With r²SCAN, we obtain for tetragonal CoFe3 [P4/mmm] a density of states within about 0.2 eV of the Fermi energy of 0.365 states/eV per atom, a ⟨vF⟩ of 5.611 10⁵ m/s, a spin polarisation of the electronic states near the Fermi level of -29.12 % and a largest on-site spin moment of 2.804 Bohr magnetons.
Calculations on orthorhombic TiSi2O6 [C222] (at 2 gigapascals) with PBEsol yield a calculated direct gap Eg,dir of 4.362 eV.
Calculations on monoclinic MnCdSeTe [Cm] (-0.75% uniaxial deformation along [100]) with SevenNet-l3i5 (machine-learned potential) yield an energy difference ΔE with respect to the unstrained lattice of 0.168 meV atom⁻¹ and a uniaxial stress (tension positive) of -0.237 GPa.
Calculations on rhombohedral YKS2 [R-3m] with HSE06@PBE yield a calculated direct gap Eg,dir of 4.125 eV.